Calculated properties

Task: estimate the DFT-LDA result for Hf3ON [#160] (in the unit cell of Hf3CN).
Answer: density of electronic states g(E) within roughly 0.2 eV on either side of the Fermi level 0.378 states/eV per atom

Q: What does PET-MAD-S 1.6+D3(BJ) (machine-learned potential) give for IF3 [#36] (at 2 GPa) (remark: doubtful: it relaxed to a cell whose proportions differ from the given one's by over 8%)?
A: The volume is 15.6 Å³ per atom.

Task: estimate the r2SCAN meta-GGA result for GaIn4As3P2 [R3m] (at 2 GPa).
Answer: relative volume change -2.914 %

Task: estimate the GGA-PBEsol result for Y4S2TeSeH4 [C2/m] (remark: without LO-TO splitting).
Answer: highest phonon wavenumber at q = 0 (without LO–TO splitting) 1200 1/cm

Q: What does PET-OMat-S (machine-learned potential) give for Ta5Ru [#65]?
A: The volume is 17.4 Å³ per atom.

Task: estimate the WC result for LaAuSn [P63/mmc].
Answer: volume 25.9 Å³ per atom

Task: estimate the HSE12 result for Ir3Mg [#65] (in the unit cell of Ir3Zn).
Answer: density of electronic states g(E) within roughly 0.2 eV on either side of the Fermi level 0.471 states/eV per atom and mean carrier speed at the Fermi energy 7.081 10⁵ m/s

Q: What does r2SCAN meta-GGA give for Co5Si [#10]?
A: The total magnetic moment per atom is 1.36 Bohr magnetons per atom.